DFT-PBE predicts that NaZn₃Al in P6/mmm (using the NaPt₃Al cell parameters) (remark: doubtful) has an electronic density of states near the Fermi level (within about 0.2 eV) of 0.334 states/eV per atom. DFT-PBEsol predicts that Be₂TaScSn₂ in P-3m1 (under 4 GPa) has an electronic density of states near the Fermi level (within about 0.2 eV) of 0.264 states/eV per atom. PBEsol+D3(BJ) gives InGaTe₂ in P4/mmm an electronic density of states near the Fermi level (within about 0.2 eV) of 0.409 states/eV per atom. DFT-PBEsol predicts that hexagonal YPdAl in P-62m has an electronic density of states near the Fermi level (within about 0.2 eV) of 0.683 states/eV per atom. DFT-PBEsol gives CaAl₂Si₂ in P-3m1 (+3% (0001) biaxial strain, out-of-plane dimension fixed) an electronic density of states near the Fermi level (within about 0.2 eV) of 0.174 states/eV per atom, a strain energy per atom of 19.93 meV atom⁻¹ and an average in-plane stress (tensile positive) of 4.788 GPa. revPBE predicts that HfVMo₂N₄ in Pmm2 (using the HfZrMo₂N₄ cell parameters) has an electronic density of states near the Fermi level (within about 0.2 eV) of 0.388 states/eV per atom. DFT-r2SCAN predicts that FePdB2 in Pmc21 (remark: doubtful) has an electronic density of states near the Fermi level (within about 0.2 eV) of 0.216 states/eV per atom. DFT-PBEsol predicts that YGa3 in Pm-3m has an electronic density of states near the Fermi level (within about 0.2 eV) of 0.437 states/eV per atom, a Voigt–Reuss–Hill shear modulus of 43.97 GPa, a Young's modulus (Voigt–Reuss–Hill average) of 110.5 GPa, a C11 of 133.2 GPa, a C12 of 47.05 GPa and a C44 of 44.56 GPa.